Calculated properties

r²SCAN+rVV10 predicts that a (001)-oriented RbLiBa2Th4CO3F12 surface (C2/m, No. 12) (remark: from the mean of two faces 3.4 eV apart; the crystal distorts in a learned potential) has a semilocal EA of 2.68 eV and a depth of the valence band maximum below the vacuum level in semilocal DFT of 4.79 eV.
r²SCAN+rVV10 predicts that a (11-20)-oriented ZrTiFeNiSb2 surface (R3m, No. 160) has a semilocal EA of 3.30 eV and a depth of the valence band maximum below the vacuum level in semilocal DFT of 4.36 eV.
r²SCAN+rVV10 gives a (0001)-oriented BeZnAsI surface (P3m1, No. 156) (remark: from the mean of two unlike faces) a semilocal EA of 2.91 eV and a depth of the valence band maximum below the vacuum level in semilocal DFT of 3.96 eV.
r²SCAN+rVV10 predicts that a (21-3)-oriented NaHoGe2Te4 surface (Pm, No. 6) (remark: from the mean of two faces 1.1 eV apart; a learned potential puts a cut that couldn't be used 0.08 J/m² lower; 4f levels left out) has a semilocal EA of 3.53 eV and a depth of the valence band maximum below the vacuum level in semilocal DFT of 4.50 eV.
r²SCAN+rVV10 gives a (100)-oriented Hg2CdSeS2 surface (Cmc2_1, No. 36) a semilocal EA of 4.89 eV and a depth of the valence band maximum below the vacuum level in semilocal DFT of 5.18 eV.
r²SCAN+rVV10 predicts that a (-112)-oriented Tl8Al4Si2Te3Se11 surface (P1, No. 1) has a semilocal EA of 4.53 eV and a depth of the valence band maximum below the vacuum level in semilocal DFT of 5.60 eV.
r²SCAN+rVV10 predicts that a (010)-oriented Ca2Y2HfSi3O13 surface (P-1, No. 2) has a semilocal EA of 0.46 eV and a depth of the valence band maximum below the vacuum level in semilocal DFT of 5.97 eV.
r²SCAN+rVV10 gives the (010) surface of MnGeO4 (Cmmm) a semilocal EA of 6.48 eV and a depth of the valence band maximum below the vacuum level in semilocal DFT of 7.91 eV.